Crystal & Symmetry & Method & Result \\
\hline
LaYS2 & R3m & r²SCAN & resistivity from phonons at 300 K (in the basal plane) 27.39 μΩ cm; resistivity from phonons at 300 K (along c) 63.61 μΩ cm; electron-phonon coupling constant λ 0.151; electrons' mean free path at 300 K 13.88 nm \\
SnZrSe4 & No. 10 & r²SCAN+D3(BJ) & volume 26 Å³ per atom \\